With GGA-PBE, we obtain for RuCoNiGe6 (No. 156) a computed band gap of 0.00 eV.
Calculations on HfZrSe4 (C2/m) with HSE06@PBE yield a computed band gap of 1.20 eV.